DFT results

optB88-vdW on rev-vdW-DF2 geometries run on bare Cu(111), ordered monolayer of the phosphonic acid C6H6F9O3P (R-PO(OH)2 → RPO3H* + ½ H2, R = 1H,1H,2H,2H-perfluorohexyl), 3.04 molecules per nm², 1 per cell (remark: this kind of calculation missed its lab check; such changes were mostly too negative; noisy by about 0.05 eV) finished: Φ_coated − Φ_uncoated = 0.42 eV
BEEF-vdW on rev-vdW-DF2 geometries run on bare monoclinic HfO2(-111), ordered monolayer of the alcohol C12H26O (R-OH → RO* + H*, R = dodecyl, H* on a surface anion), 4.58 molecules per nm², 2 per cell (remark: this kind of calculation missed its lab check; such changes were mostly too negative; protons moved, so the layer isn't quite the equation's product) finished: work function change upon coating (vacuum level shift, no band bending) = -1.59 eV
r²SCAN+rVV10 on rev-vdW-DF2 geometries run on bare (0001) surface of α-Al2O3, ordered monolayer of the carboxylic acid C12H22O2 (R-COOH → RCOO* + H*, R = undec-10-enyl, H* on a surface anion), 3.41 molecules per nm², 2 per cell (remark: this kind of calculation missed its lab check; such changes were mostly too negative) finished: work function change upon coating (vacuum level shift, no band bending) = -0.53 eV
rev-vdW-DF2 run on clean Co(0001), ordered monolayer of the phosphonic acid C12H27O3P (R-PO(OH)2 → RPO3* + H2, R = dodecyl), 3.81 molecules per nm², 1 per cell (remark: this kind of calculation missed its lab check; such changes were mostly too negative) finished: Φ_coated − Φ_uncoated = -0.88 eV
rev-vdW-DF2 run on clean Mo(110), ordered monolayer of the carboxylic acid C3H6O2 (R-COOH → RCOO* + ½ H2, R = ethyl), 4.77 molecules per nm², 1 per cell (remark: this kind of calculation missed its lab check; such changes were mostly too negative; a carboxylate has bent over, and binds through its carbon too) finished: Φ_coated − Φ_uncoated = -0.93 eV
optB88-vdW on rev-vdW-DF2 geometries run on clean W(110), ordered monolayer of the phosphonic acid C12H27O3P (R-PO(OH)2 → RPO3H* + ½ H2, R = dodecyl), 4.72 molecules per nm², 1 per cell (remark: this kind of calculation missed its lab check; such changes were mostly too negative; noisy by about 0.05 eV) finished: Φ_coated − Φ_uncoated = -3.10 eV
optB88-vdW on rev-vdW-DF2 geometries run on pristine m-WO3(001), ordered monolayer of the sulfonic acid C8H18O3S (R-SO3H → RSO3* + H*, R = octyl, H* on a surface anion), 3.69 molecules per nm², 2 per cell (remark: this kind of calculation missed its lab check; such changes were mostly too negative) finished: work function change upon coating (vacuum level shift, no band bending) = -0.36 eV
BEEF-vdW on rev-vdW-DF2 geometries run on bare anatase TiO2(101), ordered monolayer of the phosphonic acid C12H27O3P (R-PO(OH)2 → RPO3H* + H*, R = dodecyl, H* on a surface anion), 5.17 molecules per nm², 2 per cell (remark: this kind of calculation missed its lab check; such changes were mostly too negative; protons moved, so the layer isn't quite the equation's product) finished: work function change upon coating (vacuum level shift, no band bending) = -1.38 eV